Calculated properties

crystal  space group  theory  wavelength (dip in reflectance) [nm]  reflectance (dip in reflectance) [%]
CaAgGa  P-6m2  r2SCAN meta-GGA  620  52
Mg2ZnGa  Amm2  r2SCAN meta-GGA  570  73
HfTa2Nb2  R-3m  r2SCAN meta-GGA  520  42
BaAgIn3  Cmcm  r2SCAN meta-GGA  550  52